Calculated properties

When Ag2InGaSe2Te2 in C2, no. 5 (+3% biaxial strain in the (001) plane, other dimensions held) is calculated with PET-OMAD-S+D3(BJ) (machine-learned potential) (remark: without LO-TO splitting), the highest optical phonon frequency at Γ is 207 cm⁻¹.
We ran WC on CsK2I3 in P-3m1, no. 164 and found that its harmonic mean of the directional hole effective masses is 1.108 m_0.
We ran SevenNet-l3i5 (machine-learned potential) on Ag2Al in C2/c, no. 15 and found that its mean atomic volume is 17.1 Å³/atom.
We ran PET-OMAD-S (machine-learned potential) on Zr3B4 in Immm, no. 71 and found that its Hill-averaged shear modulus GH is 146.4 GPa, its Young's modulus E in the Hill approximation is 346.7 GPa, its Poisson's ratio (Hill) is 0.184, its polycrystalline longitudinal elastic wave velocity vl is 7.703 km s⁻¹, its vt (polycrystal) is 4.793 km s⁻¹ and its θD from the mean sound velocity is 690.9 K.
When PtCd5 in P-62m, no. 189 is calculated with PBEsol (remark: without LO-TO splitting), the highest optical phonon frequency at Γ is 165 cm⁻¹.
We ran HSE06 on Bi2O2Se in I4/mmm, no. 139 (+3% biaxial strain in the (100) plane, other dimensions held) and found that its frequency of the lowest Γ-point optical mode (negative values denote imaginary frequencies) is -66.44 cm⁻¹.
We ran SOGGA11 on W2SiP in P4mm, no. 99 and found that its ΔEf is -0.24 eV atom⁻¹.
When Al5NP4 in I-4, no. 82 is calculated with HSE06, the calculated energy gap is 2.20 eV.
We ran SG4 on Cu3Sn4 in C2/m, no. 12 (+3.38% shear strain between [100] and [010]) and found that its density of states N(E) averaged over approximately EF ± 0.2 eV is 0.351 states/eV per atom, its E(ε) − E(0) is 2.510 meV per atom and its shear stress component is 1.152 GPa.
We ran HSE06 on Pb2SeS3 in Pm and found that its mean nearest-neighbor distance dNN(Se) is 2.216 Å and its mean nearest-neighbor distance dNN(S) is 2.119 Å.
We ran rMGGAC on RbPbIrH6 in P3m1, no. 156 and found that its CBM effective mass is 0.82 m_0.
When Ir3Si2 in P-3m1 is calculated with PBEsol (remark: without LO-TO splitting), the highest optical phonon frequency at Γ is 388 cm⁻¹.
We ran r2SCAN on LaIrSiP in P4/nmm and found that its mean atomic volume is 20.0 Å³/atom.
We ran r2SCAN on InNi2Sn in P4/mmm (on the lattice of PdNi2Sn) and found that its mean ρ0 × λ over crystal directions is 9.604 10⁻¹⁶ Ω m², its ab-plane ρ × λ is 9.658 10⁻¹⁶ Ω m² and its c-axis resistivity–mean free path product is 9.498 10⁻¹⁶ Ω m².
When SiO2 (amorphous, fused silica) is measured, the band gap is 9.0 eV (298 K). When SiO2 in Ibam, no. 72 is calculated with GW (G0W0 from r2SCAN), the calculated energy gap is 8.85 eV.
We ran HISS on Fe4ZrSi3 in P4/mmm, no. 123 and found that its frequency of the lowest Γ-point optical mode (negative values denote imaginary frequencies) is 191.6 cm⁻¹.
When CdMnTe2 in Pmm2, no. 25 (on the lattice of CdZnTe2) is calculated with HSE06, the largest local magnetic moment (spin contribution) is 4.645 μB.
In experiments on CaF2 (Fm-3m), the longitudinal speed of sound is 6.66 km/s (fluorite, polycrystal), the transverse speed of sound is 3760 m/s and the Debye temperature is 474 K (from Debye-type fit to thermal expansion). We ran r2SCAN on CaF2 in Fm-3m and found that its polycrystalline longitudinal elastic wave velocity vl is 6.855 km s⁻¹, its vt (polycrystal) is 3.738 km s⁻¹ and its θD from the mean sound velocity is 521.4 K.
We ran r2SCAN on BaCa in P63/mmc and found that its mass per unit volume is 2.796 g/cm³, its average nearest-neighbor distance is 4.188 Å, its cell length a is 4.188 Å, its lattice parameter c is 13.88 Å and its Ca-site bond length averaged over the 12 nearest neighbours is 4.208 Å.
When TaVTi4Ga2 in I4/mmm, no. 139 (+2% biaxial strain in the (001) plane) is calculated with r2SCAN, the frequency of the lowest Γ-point optical mode (negative values denote imaginary frequencies) is 77.29 cm⁻¹.
We ran PET-OMAD-S (machine-learned potential) on KNaCdSe2 in I-4m2, no. 119 (remark: without LO-TO splitting) and found that its highest optical phonon frequency at Γ is 247 cm⁻¹.
When CsRbPdH4 in Pmmm, no. 47 is calculated with N12, the mean atomic volume is 22.6 Å³/atom.
When PtAl3 in P6_3/mmc, no. 194 is calculated with HSE06, the calculated energy gap is 0.00 eV.
We ran r2SCAN on YSc2In3S6 in C2/m, no. 12 and found that its ΔEf is -1.56 eV atom⁻¹.